Simulation summary

Q: What does DFT (r2SCAN) give for Au1 Ba1 Sr1 in No. 61?
A: The computed band gap is 0.0 eV.

Q: What does hybrid DFT (HSE06) give for F4 O1 Zn3 in No. 9?
A: The computed band gap is 3.9 eV.